When Hf0.5Zr0.5O2:(Gd,F) in the polar Pca2₁ phase, 3.12% cation-site Gd and 1.56% anion-site F (at zero stress, one Zr16Hf15GdO63F SQS realization, spatially uniform switching, roles of polar and spacer layers exchanged) is calculated with r²SCAN (remark: the same calculation in r2SCAN+rVV10 missed its lab check; another path to the same state is lower; real films switch at far lower fields), the E_c (intrinsic, max. path slope, forward) is 13.0 MV/cm and the intrinsic coercive field from the maximum slope of the switching path, backward is 11.0 MV/cm.

When polar orthorhombic (Pca21) HfO2 with Al on 6.25% of the cation sites and compensating vacancies on 1.56% of the O sites ((111) film at -2% biaxial strain, one quasi-random Hf30Al2O63 cell, uniform polarization reversal with the polar and spacer layers swapping roles) is calculated with r2SCAN+rVV10 (remark: this method missed its lab check; the polar phase is strongly distorted; the saddle didn't fully converge; real films switch at far lower fields), the E_c (intrinsic, max. path slope, forward) is 5.7 MV/cm and the intrinsic coercive field from the maximum slope of the switching path, backward is 4.5 MV/cm.